Compound; Space group; Functional; Modulus of rigidity [GPa]; E [GPa]
Na2PbNiO4; I212121, orthorhombic; r2SCAN+U; 67; 167
RbPd5Sb3; Cmcm, orthorhombic; r2SCAN meta-GGA; 28; 76
Pd6HfO8; Fm-3m, cubic; r2SCAN meta-GGA; 40; 110
MgAlRhO4; Imma, orthorhombic; r2SCAN meta-GGA; 83; 218